Computed values

initially clean Ir(111) after adsorption of 1.3 Cl atoms per nm², simulation cell with a 0.76 nm² cross-section parallel to the surface by r2SCAN+rVV10 (remark: from a provisional projection) -> mean Cl-Ir ICOHP (added Cl bonded to 3 Ir, in an fcc hollow) -1.79 eV, mean Cl-Ir bond order ICOBI (added Cl bonded to 3 Ir, in an fcc hollow) 0.26